{"compound": "SrMg2Ga2N4 (100)", "space_group": "P4/m", "method": "r²SCAN", "surface energy [J/m2]": 1.41}
{"compound": "HgBeS2", "space_group": "I-42d", "method": "phonons at Γ and the response to a field (r2SCAN)", "static permittivity, as AMSET was given it": 14.9, "polar phonon's effective energy [meV]": 24}
{"compound": "ZrCoSi", "space_group": "Pnma", "method": "r²SCAN", "bulk modulus [GPa]": 165}
{"compound": "B2 LuZn", "space_group": "Pm-3m", "method": "r²SCAN", "density [g/cm³]": 9.63, "energy above competing phases [meV/atom]": -66, "cohesive energy [eV/atom]": 3.28, "states at Fermi level [per eV per atom]": 0.626}
{"compound": "AgZnInSe3", "space_group": "Cm", "system": "temperature: 900, bands: hse06, doping: 19", "method": "Boltzmann transport at a constant relaxation time (r2SCAN's bands fitted to HSE06's, with spin-orbit coupling)", "Seebeck coefficient with 10¹⁹ holes per cm³ at 900 K from the bands alone [μV/K]": 465, "conductivity mass with 10¹⁹ holes per cm³ at 900 K [mₑ]": 0.79, "complexity factor with 10¹⁹ holes per cm³ at 900 K": 2.0, "peak power factor with holes at 900 K for 10 fs [μW/(cm K²)]": 31.2, "peak power factor with holes at 900 K for 10 fs along the best axis [μW/(cm K²)]": 80.2, "ratio of the best axis's peak power factor with holes at 900 K to the worst axis's at that doping": 33.0}
{"compound": "Mn3Fe4(PO4)6", "space_group": "P-1", "method": "r2SCAN+U", "volume [Å³/atom]": 11.8}
{"compound": "LiNb3O8", "space_group": "P21/c", "method": "r²SCAN", "density [g/cm³]": 4.99, "energy above competing phases [meV/atom]": -14, "cohesive energy [eV/atom]": 6.50}
{"compound": "CsAg5S3", "space_group": "Pmma", "method": "r²SCAN", "volume [Å³/atom]": 24.0}